Calculated properties

compound & symmetry & method & screening parameter μ [Å⁻¹] \\
\hline
magnesium zinc selenide (MgZn7Se8) & F-43m, cubic & a fit to the RPA's screening (on r2SCAN's bands) & 1.21 \\
lithium mercury aluminum selenide (LiHg2AlSe4) & I-4, tetragonal & a fit to the RPA's screening (on r2SCAN's bands) & 1.17 \\